Calculated properties

amorphous In-Zn oxide (In:Zn = 1:1), In atom (bonded to 6 O; 3.83 Å from the defect) at interstitial H (charge -1; as H on metal; nearest metals Zn at 1.6 Å, Zn at 1.6 Å, In at 2.9 Å, In at 2.9 Å and In at 3.2 Å) by r2SCAN (remark: such values missed their lab check, which had only other elements; a learned potential made the glass; usually not the lowest form at this charge; includes a lasting rearrangement of the glass) → quadrupole coupling C_Q of ¹¹⁵In 296 MHz, field-gradient asymmetry η 0.36
hydrogen-passivated silicon (110) surface outside the reaction site, reaction Ga(CH3)3(g) → Ga(CH3)2* + CH3* (dissociative adsorption) at two top atoms that face each other across a trough (bare Si and bare Si), in-plane supercell area 1.25 nm² by r²SCAN+rVV10 → length of the new Ga-Si bond in the product 2.42 Å, length of the new C-Si bond in the product 1.90 Å